Calculated properties

In diffusion in bulk hcp Ru by RPBE (remark: the same calculation in r2SCAN missed its lab check) → Em(In_Ru–V_Ru) 2.29 eV